{"compound": "Tl2GeS4", "space_group": "P21/c", "method": "r2SCAN+rVV10", "maximum acousto-optical figure of merit n⁶p²/(ρv³) for longitudinal sound waves [10⁻¹⁵ s³/kg]": 304.88, "highest value of the Brillouin figure n⁷p²/(ρv) [10⁻⁹ m² s/kg]": 3730.2, "mean refractive index change per unit pressure [10⁻³ per GPa]": 89.27}